First-principles data

Calculations on Cu2MnInS4 (I-42m) (at 300 K) with r²SCAN yield a 50% thermal conductivity accumulation frequency of 40 cm-1 and a 90% thermal conductivity accumulation frequency of 71 cm-1.
With r²SCAN + spin-orbit coupling, we obtain for mobile holes (h⁺) in InGaTe3 (Cc, no. 9) (remark: The undoped crystal's own electrons and holes change the coefficient by 10 μV/K or more up to 10¹⁸ per cm³ at 900 K, and the second set's often at heavier doping and lower temperature too. Those values hang on the gap, and on giving electrons and holes the same relaxation time. r2SCAN usually makes a gap too narrow. HSE06 gives these bands a gap of 1.18 eV) a Seebeck coefficient at room temperature and a carrier concentration of 1e+18 cm⁻³ of 380 μV K⁻¹, a Seebeck coefficient at room temperature and a carrier concentration of 1e+19 cm⁻³ of 199 μV K⁻¹, a Seebeck coefficient at room temperature and a carrier concentration of 1e+20 cm⁻³ of 80 μV K⁻¹ and a Seebeck coefficient at room temperature and a carrier concentration of 1e+21 cm⁻³ of 35 μV K⁻¹.